First-principles data

Li2TlMnBr6 [P-1], (100) surface, 15.6 Å film by HSEsol (remark: doubtful: the cells may differ in a second way, such as a distortion that only some of them made, so their differences needn't come from the stated change) → conduction band minimum below the vacuum level 6.41 eV
In2PdSn4Sr2 [I4/mmm] by rev-vdW-DF2 → average DOS within approximately ±0.4 eV of the Fermi level 0.502 states/eV per atom
Al3Sc5(100) surface [I4/mmm], film thickness 6.5 Å by PET-OMat-S (machine-learned potential) → specific surface energy 1.13 J/m2
CuCdGaS3 [Cm], (010) surface, 7.7 Å film by HSE → calculated band gap 2.43 eV
Ce2PbPd2(100) surface [P4/mbm], film thickness 7.8 Å by HSEsol → vacuum work function 2.85 eV
1T-hafnium ditelluride, nickel-on-hafnium substitution (Ni_Hf), 1-in-9 replacement by rVV10 → average DOS within approximately ±0.4 eV of the Fermi level 0.370 states/eV per atom
chalcopyrite magnesium germanium phosphide, vanadium-on-magnesium substitution, 1-in-8 replacement by r²SCAN → a 5.747 Å, unit cell dimension c 10.57 Å, ⟨d⟩ from the doped site to its 4 NNs 2.427 Å, per-atom volume change ΔV/V_0 -0.704 %
Hf3Rh2Zr(110) surface [P4/mmm], film thickness 4.6 Å by BEEF-vdW → vacuum work function 4.03 eV